With MACE-MPA-0 (machine-learned potential), we obtain for HfTaSi2 (space group R-3m) a K_0 of 123 GPa.

With SevenNet-0 (machine-learned potential), we obtain for monoclinic Al₁₂P₉SbAs₂ (space group Cm, #8) a K_0 of 82 GPa.

With SevenNet-l3i5 (machine-learned potential), we obtain for Sn2Si4C5Ge (space group Cm) a K_0 of 136 GPa.

Calculations on InAlSe3 (space group R3c) with DFT-PBEsol yield a K_0 of 71 GPa.

With DFT-PBEsol, we obtain for orthorhombic SnGeO₄ (space group Pmmm, #47) a K_0 of 204 GPa.

With PET-OMAD-S (machine-learned potential), we obtain for Pd12ZrGe2Si3 (space group P-6) a K_0 of 165 GPa.

With DFT-PBEsol, we obtain for FePtSi2 (space group P21) a K_0 of 234 GPa.

With SevenNet-0+D3(BJ) (machine-learned potential), we obtain for rhombohedral InAlO₃ (space group R3c, #161) a K_0 of 170 GPa.

With PET-MAD-S 1.6 (machine-learned potential), we obtain for tetragonal BaSrBi (space group I4/mmm, #139) a K_0 of 24 GPa.

Calculations on monoclinic TiMo₂WGe₈ (space group Pm, #6) with PET-MAD-S 1.6 (machine-learned potential) yield a K_0 of 145 GPa.

Calculations on tetragonal Hf₂ZrCN₂ (space group I4mm, #107) with PET-OMat-S (machine-learned potential) yield a K_0 of 241 GPa.

Calculations on cubic Ru₃Rh (space group Pm3̄m, #221) with DFT (r2SCAN) yield a K_0 of 323 GPa.

With PET-MAD-S 1.6+D3(BJ) (machine-learned potential), we obtain for monoclinic Mo₄S₅Te₃ (space group Pm, #6) a K_0 of 45 GPa.

Experimentally, Ge (Fd-3m) has a bulk modulus of 75 GPa (4-coordinated). With DFT-PBE, we obtain for alpha-germanium a K_0 of 59 GPa.

Calculations on monoclinic RuNi₇Si₄ (space group C2/m, #12) with PET-OMat-S (machine-learned potential) yield a K_0 of 206 GPa.

Calculations on In2Al2P3As (space group Pmm2) with PET-OMat-S (machine-learned potential) yield a K_0 of 67 GPa.